aqueous conversion of [MoO2(C6H5O3)(OH)(H2O)] (distorted octahedral, singlet, ligand bound by 1 carbonyl O and 1 phenolic O) to [MoO2(C6H5O3)(OH)] (trigonal bipyramidal, singlet, ligand bound by 1 carbonyl O and 1 phenolic O), balanced by liquid water; ligand, in any protonation state: maltolate; PBE0-D3(BJ)/SMD//B3LYP-D4 with no outer waters (remark: not checked against measurements); ΔG° at 25 °C -1.3 kJ mol⁻¹
aqueous conversion of [Si(C7H5O3)(OH)3] (tetrahedral, singlet, ligand bound by 1 carboxyl O, protonated at phenolic O) to [Si(C7H4O3)(OH)2] (tetrahedral, singlet, ligand bound by 1 carboxyl O and 1 phenolic O), balanced by liquid water; ligand, in any protonation state: salicylate; r²SCAN-D4/SMD//B3LYP-D4 with no outer waters (remark: not checked against measurements); ΔG° at 25 °C 15.3 kJ mol⁻¹